First-principles data

We ran r²SCAN on 4H-SiC (P63mc) (+3% biaxial strain in the (0001) plane) and found that its energy relative to the unstrained cell is 33.58 meV/atom and its mean in-plane stress, positive in tension is 16.34 GPa.